Crystal & Symmetry & System & Theory & Remark & Result \\
\hline
Hf3TiIn & Imm2 & - & GGA-PBEsol & - & electronic density of states near the Fermi level (within about 0.2 eV) 1.089 states/eV per atom; arithmetic mean of the Voigt and Reuss shear moduli 44.90 GPa; Hill-averaged Young's modulus 118.9 GPa; VRH Poisson's ratio 0.324; speed of sound (longitudinal, polycrystalline) 3.903 km s⁻¹; shear sound speed (polycrystalline) 1.993 km s⁻¹ \\
Cu1 Sr2 Zn1 & R3m, #160 & under uniaxial strain of +3.6% in the [112̄0] direction & rVV10 & - & electronic density of states near the Fermi level (within about 0.2 eV) 0.678 states/eV per atom; average band velocity magnitude at EF 4.922 10⁵ m/s \\
S1 Si1 Y2 & I4₁/amd, #141 & - & LAK & - & electronic density of states near the Fermi level (within about 0.2 eV) 0.135 states/eV per atom \\
Ag1 Cu2 Zn1 & P4/mmm, #123 & - & GGA-PBEsol & - & electronic density of states near the Fermi level (within about 0.2 eV) 0.287 states/eV per atom; arithmetic mean of the Voigt and Reuss shear moduli 30.87 GPa; Hill-averaged Young's modulus 86.16 GPa; C11 145.8 GPa; C12 129.1 GPa; C13 136.3 GPa \\
diiron silicide (Fe₂Si) & P3̄m1, #164 & (0001) plane strained biaxially by +1% & HSE06 & doubtful: the cells may be in different spin or electronic states, so their differences needn't come from the stated change & electronic density of states near the Fermi level (within about 0.2 eV) 0.355 states/eV per atom; degree of spin polarisation around EF -43.08 %; largest local magnetic moment (spin contribution) 3.059 Bohr magnetons; ΔE vs. the undeformed cell -4.366 meV atom⁻¹; average in-plane stress (tensile positive) 1.542 GPa \\
Bi2 Hg1 In1 P2 & Pm, #6 & lattice parameters set to InHgBi₂As₂ values & SOGGA & - & electronic density of states near the Fermi level (within about 0.2 eV) 0.427 states/eV per atom \\
Ga4 Sc1 Ti2 & I4/mmm, #139 & - & LDA (VWN) & doubtful: the average over energy may be far from the value at the Fermi level itself, and can even change the other way & electronic density of states near the Fermi level (within about 0.2 eV) 0.808 states/eV per atom \\
N4 V1 Zr3 & Pmm2, #25 & lattice parameters set to Zr₃TiN₄ values & r2SCAN+D3(BJ)-ATM & - & electronic density of states near the Fermi level (within about 0.2 eV) 0.498 states/eV per atom \\
Cu2 Ga1 Sr1 & R3̄m, #166 & - & N12 & - & electronic density of states near the Fermi level (within about 0.2 eV) 0.522 states/eV per atom; average band velocity magnitude at EF 5.971 10⁵ m/s \\
PbSi8C & R3m & - & GFN1-xTB (tight binding) & - & electronic density of states near the Fermi level (within about 0.2 eV) 0.292 states/eV per atom \\
O6 Pd2 Pt1 Re1 & Cmmm, #65 & - & GGA-PBEsol & - & electronic density of states near the Fermi level (within about 0.2 eV) 0.601 states/eV per atom \\
Ni5 Pd1 & Cmmm, #65 & - & vdW-DF-C09 & - & electronic density of states near the Fermi level (within about 0.2 eV) 1.679 states/eV per atom; degree of spin polarisation around EF -80.44 %; largest local magnetic moment (spin contribution) 0.677 Bohr magnetons \\
CoRu7 & Fm-3m & - & LDA (VWN) & - & electronic density of states near the Fermi level (within about 0.2 eV) 0.986 states/eV per atom \\
TaAu & P4/nmm & - & r²SCAN & - & electronic density of states near the Fermi level (within about 0.2 eV) 1.007 states/eV per atom; average band velocity magnitude at EF 3.032 10⁵ m/s \\
B20 rhodium monogermanide & - & - & rMS-RPBEl & doubtful: the average over energy may be far from the value at the Fermi level itself, and can even change the other way & electronic density of states near the Fermi level (within about 0.2 eV) 0.251 states/eV per atom \\
Mn2 V1 & C2/m, #12 & lattice parameters set to VMo₂ values & r²SCAN & doubtful & electronic density of states near the Fermi level (within about 0.2 eV) 0.635 states/eV per atom; degree of spin polarisation around EF -32.04 %; largest local magnetic moment (spin contribution) 3.597 Bohr magnetons \\